Within r2SCAN shifted to the HSE06 gap, AgHgAlF6 (P-31c) is found to have a refractive index at 589 nm (across c) of 1.61 and a refractive index at 589 nm (along c) of 1.56.

Fr3ICl2 (P-3m1) was studied in r2SCAN+rVV10 shifted to the HSE06 gap, where its refractive index at 589 nm (across c) equals 1.70 and its refractive index at 589 nm (along c) equals 1.71.

NaBaBO3 (C2/m) was studied in r2SCAN shifted to the HSE06 gap, where its refractive index at 589 nm (at 30° from c) equals 1.70, its refractive index at 589 nm (at 21° from a) equals 1.74 and its refractive index at 589 nm (along b) equals 1.74.

Within r2SCAN shifted to the HSE06 gap, Ba4MgPu3O12 (C2/m) is found to have a refractive index at 589 nm (along a) of 2.09, a refractive index at 589 nm (along b) of 2.39 and a refractive index at 589 nm (perpendicular to the ab plane) of 2.41.